First-principles data

ZnRuBaP (100) surface [P4/nmm], slab thickness = 7.9 Å
functional: r²SCAN+SOC
electronic density of states near the Fermi level (within about 0.2 eV): 0.539 states/eV per atom

Ga2PtCa [Cmcm]
functional: r²SCAN+SOC
electronic density of states near the Fermi level (within about 0.2 eV): 0.387 states/eV per atom

HfSrP2 [R3m]
functional: DFT (r2SCAN)
electronic density of states near the Fermi level (within about 0.2 eV): 0.116 states/eV per atom

Ga2Fe3Nb (10-10) surface [P-3m1], slab thickness = 7.1 Å
functional: DFT (r2SCAN)
electronic density of states near the Fermi level (within about 0.2 eV): 0.706 states/eV per atom
near-E_F spin polarization: -29.70 %
largest local magnetic moment (spin contribution): 2.737 μB

PtMo2C (10-10) surface [P-3m1], slab thickness = 7.5 Å
functional: DFT (LDA)
electronic density of states near the Fermi level (within about 0.2 eV): 0.711 states/eV per atom

Zr2MgN (11-20) surface [R3m], slab thickness = 9.8 Å
functional: TASK
electronic density of states near the Fermi level (within about 0.2 eV): 0.641 states/eV per atom

YRu2Ge2 [I4/mmm]
functional: WC
electronic density of states near the Fermi level (within about 0.2 eV): 0.541 states/eV per atom

Sn2CuPd (11-20) surface [P-3m1], slab thickness = 8.2 Å
functional: r²SCAN+SOC
electronic density of states near the Fermi level (within about 0.2 eV): 0.470 states/eV per atom

GaRu2V2 [Cmcm]
functional: WC
electronic density of states near the Fermi level (within about 0.2 eV): 0.488 states/eV per atom

Ga5Ba, (10-10)-oriented film, about 8 Å thick, with platinum in place of the outermost gallium
functional: DFT-PBEsol
remark: doubtful
electronic density of states near the Fermi level (within about 0.2 eV): 0.495 states/eV per atom

Ba4PdAu [C2/c], (001) surface, 6.4 Å film
functional: hybrid DFT (HSE06)
electronic density of states near the Fermi level (within about 0.2 eV): 0.801 states/eV per atom

AgCo (11-20) surface [P3m1], slab thickness = 4.0 Å
functional: hybrid DFT (HSE06)
remark: doubtful: the cells may be in different spin or electronic states, so their differences needn't come from the stated change
electronic density of states near the Fermi level (within about 0.2 eV): 0.248 states/eV per atom
near-E_F spin polarization: 4.12 %
largest local magnetic moment (spin contribution): 2.295 μB

Al3Cu4W (110) surface [P4/mmm], slab thickness = 9.7 Å
functional: DFT (r2SCAN)
remark: doubtful
electronic density of states near the Fermi level (within about 0.2 eV): 0.260 states/eV per atom

BaSrZn2SiSn (11-20) surface [P3m1], slab thickness = 6.7 Å
functional: DFT (r2SCAN)
electronic density of states near the Fermi level (within about 0.2 eV): 0.422 states/eV per atom

Y2FeCo3 [P63/mmc], (10-10) surface, 13.2 Å film
functional: hybrid DFT (HSE06)
remark: doubtful: the cells may be in different spin or electronic states, so their differences needn't come from the stated change
electronic density of states near the Fermi level (within about 0.2 eV): 0.339 states/eV per atom
near-E_F spin polarization: 24.99 %
largest local magnetic moment (spin contribution): 2.976 μB

V4Rh5 [I4/mmm], (100) surface, 8.0 Å film
functional: DFT-PBEsol
electronic density of states near the Fermi level (within about 0.2 eV): 1.261 states/eV per atom

CoLaC2 (010) surface [Amm2], slab thickness = 11.3 Å
functional: DFT-PBEsol
electronic density of states near the Fermi level (within about 0.2 eV): 0.345 states/eV per atom

Ga2In2La3 (010) surface [C2/m], slab thickness = 8.3 Å
functional: HSE12
electronic density of states near the Fermi level (within about 0.2 eV): 0.555 states/eV per atom

InZr6C (11-20) surface [R-3], slab thickness = 8.5 Å
functional: DFT (r2SCAN)
electronic density of states near the Fermi level (within about 0.2 eV): 1.102 states/eV per atom

Al3CuIr2Ru2 (10-10) surface [R-3m], slab thickness = 6.1 Å
functional: DFT (r2SCAN)
electronic density of states near the Fermi level (within about 0.2 eV): 0.876 states/eV per atom

ScTaGa [P4/nmm]
functional: DFT (r2SCAN)
electronic density of states near the Fermi level (within about 0.2 eV): 0.400 states/eV per atom

Pd2PrSi2 [I4/mmm]
functional: hybrid DFT (HSE06)
remark: not the ground state
electronic density of states near the Fermi level (within about 0.2 eV): 0.397 states/eV per atom
near-E_F spin polarization: -5.77 %
largest local magnetic moment (spin contribution): 2.001 μB

Ag7Pt3 (110) surface [Pmm2], slab thickness = 9.2 Å
functional: vdW-DF-cx
remark: doubtful
electronic density of states near the Fermi level (within about 0.2 eV): 0.531 states/eV per atom

InAgAu2Co (11-20) surface [P3m1], slab thickness = 8.7 Å
functional: DFT (r2SCAN)
electronic density of states near the Fermi level (within about 0.2 eV): 0.376 states/eV per atom
near-E_F spin polarization: -7.69 %
largest local magnetic moment (spin contribution): 1.994 μB